DFT results

baddeleyite-type HfO2, Al_Hf, net spin 2 μB at charge +1 and 1 μB at charge 0 by HISS (remark: the same atoms are lower as another defect) → mass-weighted displacement ΔQ between the charge states (+1/0) 3.17 amu^½ Å, largest displacement of an atom between the charge states (+1/0) 0.13 Å